Crystal	Space group	Method	E$_{form}$ [eV atom⁻¹]
Hf6NiAl2	P-62m	r²SCAN	-0.4